According to DFT (PBEsol), a neutral Ta vacancy in TaV2Si6 (space group C222) (36-atom cell, from the pure elements) has a ΔEf of 3.3 eV.
According to DFT (r2SCAN), a neutral H interstitial in TlCdF2Cl (space group P4mm) (30-atom cell, from the pure elements) (remark: doubtful: it includes the strain energy of another functional's geometry) has a ΔEf of 2.1 eV.